Simulation summary

A surface Zn atom (bonded to 3 O, and to O of the adsorbate; 1.6 Å below the adsorbate-free surface's top heavy atom) beside intact adsorbed H2O on clean amorphous InGaZnO4 (adsorbate coverage of 0.86 per nm²) was studied in r2SCAN ΔSCF on r2SCAN+rVV10 geometries (remark: its lab check passed, but had no case like this; one small patch, and a learned potential made the glass; at best metastable, as a reacted form is lower), where its core-level Zn 2p3/2 binding-energy shift (relative to the substrate's own line) equals 0.43 eV, its initial-state part of the Zn 2p3/2 shift (relative to the substrate's own line) equals 0.12 eV and its final-state (screening) part of the Zn 2p3/2 shift (relative to the substrate's own line) equals 0.31 eV.